Computed values

When Si on Ga's site with added H near the interface of Al2O3 on cation-terminated In0.5Ga0.5As(001) (3.7 Å into the In0.5Ga0.5As from interface 1, the upper cation-terminated (001) face of In0.5Ga0.5As against Al2O3) is calculated with DFT-r2SCAN (remark: one site in one model; shallow levels aren't counted; the passivant doesn't stay bonded at the defect; includes a wider rearrangement of the stack), the stable charge across the gap of In0.5Ga0.5As is 2 e.